HF₂⁻-mediated Sn–O bond scission in the SnO₂ model cluster Sn(OH)₃-OSn(OH)₃ in water, no further explicit waters, etchant at 1 mol/L, a path on which the metal first binds the new group | ωB97M-V/SMD//B3LYP-D4 (remark: this method missed its lab check; includes the metal's uptake of water; the metal may hold too few waters; with so few waters the separated reactants lie too high, so the etchant seems too reactive; forms with a further bridge, which can be much lower, were left out) | electronic energy of the entrance-channel complex relative to the separated-reactant asymptote -66.1 kJ mol⁻¹ | electronic energy of the first transition state (Sn–F bond formation with hydrogen transfer) with respect to the isolated reactants -57.8 kJ mol⁻¹ | electronic energy of the uncleaved intermediate with a new non-water group attached to the metal, relative to the sum of the isolated reactant energies -108.1 kJ mol⁻¹ | electronic energy of the second transition state (Sn–O bond breaking with hydrogen transfer) with respect to the isolated reactants -50.3 kJ mol⁻¹ | E_elec(PC) rel. to isolated reactants -137.6 kJ mol⁻¹
aqueous Si-N scission with H₃PO₄ as the etching species (Si(NH₂)₃-N(CH₃)SiH₃ cluster for SiCN), with 3 extra explicit water molecules and 1 M etchant, via an associative route | ωB97M-V/SMD//B3LYP-D4 (remark: this method missed its lab check) | electronic energy of the entrance-channel complex relative to the separated-reactant asymptote -86.7 kJ mol⁻¹ | electronic energy of the first transition state (Si–O bond formation with hydrogen transfer) with respect to the isolated reactants -62.8 kJ mol⁻¹ | E_el(INT1, adduct) − E_el(separated reactants) -157.8 kJ mol⁻¹ | electronic energy of the second saddle point (2 H transferred) relative to the separated-reactant asymptote -98.0 kJ mol⁻¹ | electronic energy of the adduct intermediate IM2 with respect to the separated reactants -135.1 kJ mol⁻¹ | electronic energy of the third transition state (2 hydrogen transfers) with respect to the isolated reactants -106.9 kJ mol⁻¹
aqueous Ge-Si scission with HF as the etching species (Ge(GeH₃)₂(OH)-SiH₃ cluster for SiGe), microsolvated by 3 additional H2O, c(etchant) = 1 mol/L, direct path without an adduct | ωB97M-V/SMD//B3LYP-D4 (remark: this method missed its lab check) | electronic energy of the entrance-channel complex relative to the separated-reactant asymptote -38.7 kJ mol⁻¹ | electronic energy of the transition state relative to the separated reactants (Ge-F forms, Ge-Si breaks and 2 H transfers) 110.3 kJ/mol | E_elec(PC) rel. to isolated reactants -61.9 kJ mol⁻¹
the aqueous cleavage of the Zn-O bond of Zn(OH)(H2O)2-OIn(OH)2(H2O) (a cluster model of an oxide of In, Ga, Zn or Sn, such as IGZO or ITO) by HF with H3O⁺, 3 further explicit waters, etchant at 1 mol/L, its parts already together, a path on which the metal first binds the new group | ωB97M-V/SMD//B3LYP-D4 (remark: this method missed its lab check; includes the metal's uptake of water; the metal may hold too few waters; forms with a further bridge, which can be much lower, were left out) | electronic energy of the entrance-channel complex relative to the separated-reactant asymptote -183.8 kJ mol⁻¹ | electronic energy of the first saddle point (Zn–F bond formation) measured from the separated reactants -167.8 kJ mol⁻¹ | electronic energy of the uncleaved intermediate with a new non-water group attached to the metal, relative to the sum of the isolated reactant energies -188.6 kJ mol⁻¹ | electronic energy of TS2 (Zn-O bond cleavage) relative to the separated reactants -143.5 kJ mol⁻¹ | E_elec(PC) rel. to isolated reactants -149.9 kJ mol⁻¹
the aqueous cleavage of the Si-N bond of Si(OH)3-NHSiF3 (a cluster model of silicon nitride) by HF2⁻, 3 further explicit waters, etchant at 1 mol/L, associative path | ωB97M-V/SMD//B3LYP-D4 (remark: this method missed its lab check) | electronic energy of the entrance-channel complex relative to the separated-reactant asymptote -64.0 kJ mol⁻¹ | electronic energy of the first transition state (Si–F bond formation with hydrogen transfer) with respect to the isolated reactants 8.3 kJ mol⁻¹ | E_el(INT1, adduct) − E_el(separated reactants) -65.9 kJ mol⁻¹ | electronic energy of the second saddle point (2 H transferred) relative to the separated-reactant asymptote -54.3 kJ mol⁻¹ | electronic energy of the adduct intermediate IM2 with respect to the separated reactants -66.3 kJ mol⁻¹ | electronic energy of the third transition state (2 hydrogen transfers) with respect to the isolated reactants -24.5 kJ mol⁻¹
Si-O bond cleavage in Si(OH)₃-OH by H₃PO₄ in aqueous solution, with 3 extra explicit water molecules and 1 M etchant, via an associative route | ωB97M-V/SMD//B3LYP-D4 (remark: this method missed its lab check) | electronic energy of the entrance-channel complex relative to the separated-reactant asymptote -53.4 kJ mol⁻¹ | electronic energy of the first saddle point (Si–O bond formation) measured from the separated reactants -15.3 kJ mol⁻¹ | E_el(INT1, adduct) − E_el(separated reactants) -18.3 kJ mol⁻¹ | ΔE(TS2, H transfer) relative to separated reactants -6.7 kJ mol⁻¹ | electronic energy of the adduct intermediate IM2 with respect to the separated reactants -26.8 kJ mol⁻¹ | electronic energy of TS3 (Si-O bond cleavage) relative to the separated reactants -22.9 kJ mol⁻¹
Ge wet-etch step modeled by Ge-Ge cleavage of the Ge(GeH₃)₃-GeH₃ cluster with F⁻(aq), microsolvated by 3 additional H2O, c(etchant) = 1 mol/L, direct path without an adduct | ωB97M-V/SMD//B3LYP-D4 (remark: this method missed its lab check) | electronic energy of the entrance-channel complex relative to the separated-reactant asymptote -27.2 kJ mol⁻¹ | electronic energy of the first transition state relative to the separated reactants (Ge-F forms and Ge-Ge breaks) 82.7 kJ/mol | ΔE_elec of the intermediate (bond ruptured, new substituent on the central atom) relative to infinitely separated reactants 81.7 kJ mol⁻¹ | electronic energy of the second transition state relative to the separated reactants (Ge-O forms and H transfer) 122.1 kJ/mol | E_elec(PC) rel. to isolated reactants 32.0 kJ mol⁻¹
Si(CH₃)₃–OSiH₃ + NH₃ (aqueous Si–O cleavage, low-k organosilicate cluster model), with 3 extra explicit water molecules and 1 M etchant, via an associative route | ωB97M-V/SMD//B3LYP-D4 (remark: this method missed its lab check) | electronic energy of the entrance-channel complex relative to the separated-reactant asymptote -26.7 kJ mol⁻¹ | electronic energy of the first saddle point (Si–N bond formation) measured from the separated reactants 8.8 kJ mol⁻¹ | ΔE_el(separated reactants → intermediate adduct) 4.6 kJ mol⁻¹ | electronic energy of TS2 (Si-O bond cleavage) relative to the separated reactants 46.5 kJ mol⁻¹ | E_elec(PC) rel. to isolated reactants 25.9 kJ mol⁻¹